Calculated properties

Task: estimate the HSE06 hybrid DFT result for Sr3CaO4 (P-43m) (remark: doubtful: it includes the strain energy of another functional's geometry).
Answer: formation energy referenced to the F4̄3m phases of CaO and SrO 9.715 meV per atom

Q: What does r2SCAN meta-GGA give for tetragonal ZnRu₃V₂ (P4/mmm, no. 123)?
A: The room-temperature resistivity is 35.5 μΩ·cm.

Q: What does GGA-PBEsol give for tetragonal GaLi₄Br₅ (I4/m, no. 87)?
A: The lowest zone-center optical phonon frequency (negative if imaginary) is 18.24 cm-1, the mean electronic dielectric constant ε_∞ is 4.433, the directionally averaged long-wavelength refractive index is 2.106 and the birefringence (n_e − n_o) is 0.225.

Q: What does GGA-PBEsol give for monoclinic HgBa₂O₂Br₂ (C2/m, no. 12) (uniaxially strained by +2.4% along [001], zero transverse strain) (remark: without LO-TO splitting)?
A: The highest Γ-point phonon frequency is 578 cm-1.

Q: What does PBEsol+D3(BJ) give for tetragonal CuAg₂SbTe₄ (I4̄2m, no. 121)?
A: The computed energy band gap is 0.00 eV.

Task: estimate the EAM (force field) result for hexagonal CuAl (P6/mmm, no. 191).
Answer: lowest zone-center optical phonon frequency (negative if imaginary) 97.75 cm-1

Q: What does HSE06 hybrid DFT give for MgCdHg3S5 (R3m)?
A: The computed energy band gap is 1.11 eV.

Task: estimate the SCAN+rVV10 result for tetragonal ZnRhPtSc (I4̄m2, no. 119).
Answer: volume per atom 14.8 A^3/atom

Q: What does r2SCAN meta-GGA give for YLuO2H2 (P-4m2)?
A: The volume per atom is 11.8 A^3/atom.

Task: estimate the r2SCAN+SOC result for Zr6C (P-31m).
Answer: volume per atom 21.3 A^3/atom

Q: What does evGW0@r2SCAN give for cubic AuCaSrSb (F4̄3m, no. 216) (ε_[100] = +1.5%, uniaxial)?
A: The computed energy band gap is 0.75 eV.

Task: estimate the HSE12s result for orthorhombic ZnCo₂ZrHf (Imm2, no. 44).
Answer: computed energy band gap 0.00 eV